Simulation summary

formula; space group; theory; result
(310) TlPaO3 surface; Pm-3m, #221; DFT-r2SCAN; specific surface energy 0.90 J/m2
Y3Te2S; P-3m1, #164; r2SCAN+rVV10; E_f -1.78 eV per atom